First-principles data

| crystal | system | method | remark | log10 of the reverse rate per second at 125 °C | log10 of the reverse rate per second at 400 °C |
|---|---|---|---|---|---|
| SiO2 on Si(001) (model 3) | Si dangling bond (backed by three Si, a centre of the Pb family) near the interface, 0.9 Å into the Si from interface 1, total charge +1, reaction: Si-F → bare Si + F in a nearby bond | r²SCAN + transition-state theory with a kT/h prefactor | one path at one site in one model; more than one step, with one saddle converged; not checked against measurements | -5.7 | 2.1 |